First-principles data

Cs2BeO2 (I4/mmm) by r²SCAN -> volume 24 Å3/atom
Au2HgGeTe4 (I-42m), +1% uniaxial strain along [100], other dimensions held by OFR2 -> average DOS within approximately ±0.2 eV of the Fermi level 0.140 states/eV per atom
ScAlNb2O8 (P2) by r²SCAN -> longitudinal sound speed in the polycrystalline material 7.847 km/s, transverse elastic wave velocity in the polycrystal 3.890 km/s, θD from the mean sound velocity 587.1 K
CdGa2S3Se (P1) by HSE -> calculated smallest direct gap 2.965 eV, hole conductivity effective mass (directional harmonic mean) 0.564 m_e, arithmetic mean of the Voigt and Reuss shear moduli 22.67 GPa, polycrystalline Young's modulus (Hill) 57.19 GPa, ν (Hill average) 0.261, longitudinal sound speed in the polycrystalline material 4.070 km/s
stannite CuZn2InS4 (I-42m) by r²SCAN -> calculated bandgap 1.2 eV
In2ZrBr6 (P-3m1) by rVV10 -> calculated smallest direct gap 2.163 eV
Cu3O (P-31m), P = 12 GPa by vdW-DF-C09 -> average DOS within approximately ±0.2 eV of the Fermi level 0.217 states/eV per atom
Li2ThGeSe4 (P2/m) by PET-MAD-S 1.6 (machine-learned potential) -> volume 23 Å3/atom